ordered Ag2Si0.25Ge0.75S3 in P1, no. 1; DFT-r2SCAN; directionally averaged hole effective mass (harmonic mean): 1.898 m_e
C8H10N14O4 in P-1, +2% biaxial strain in the (001) plane; r2SCAN+D4; directionally averaged hole effective mass (harmonic mean): 2.075 m_e
Li4BaAs2 in R-3m, no. 166, lattice fixed to that of BaLi4Sb2; SCAN+rVV10; directionally averaged hole effective mass (harmonic mean): 0.392 m_e
ZnNiSi6N6 in Fm-3m, no. 225; DFT-PBEsol; directionally averaged hole effective mass (harmonic mean): 0.696 m_e
P2TeO8 in C2/m; rVV10 (remark: doubtful: it relaxed to a cell whose proportions differ from the given one's by over 8%); directionally averaged hole effective mass (harmonic mean): 4.387 m_e
ordered Hf0.5Ti0.5NiSi in R3m, no. 160, (0001) biaxial strain, ε = -0.5%; DFT-r2SCAN; directionally averaged hole effective mass (harmonic mean): 0.809 m_e; E_strain: 0.900 meV atom⁻¹; mean in-plane stress (negative in compression): -1.708 GPa
MoSnCu6S8 in F-43m, no. 216, +3.6% [110]/[001] shear strain; SG4; directionally averaged hole effective mass (harmonic mean): 0.543 m_e
Zn3Mg3Se4Te2 in P3m1, no. 156; DFT-PBEsol; directionally averaged hole effective mass (harmonic mean): 0.288 m_e
ordered Sn0.8Ge0.2S0.8Se1.2 in P3m1, no. 156; DFT-r2SCAN (remark: doubtful: the gap is so narrow that the bands may be inverted); directionally averaged hole effective mass (harmonic mean): 0.550 m_e
ordered Sr2Zn0.5Cd0.5Sn2OS6 in P-4, no. 81; DFT-HSE06 (remark: doubtful); directionally averaged hole effective mass (harmonic mean): 1.609 m_e
Au3CoC6N6 in P-31m, no. 162; DFT-r2SCAN (remark: doubtful: two programs disagree under PBEsol); directionally averaged hole effective mass (harmonic mean): 0.977 m_e
C6H8FNS2 in P4_1, no. 76; r2SCAN+D3(BJ) (remark: doubtful); directionally averaged hole effective mass (harmonic mean): 3.698 m_e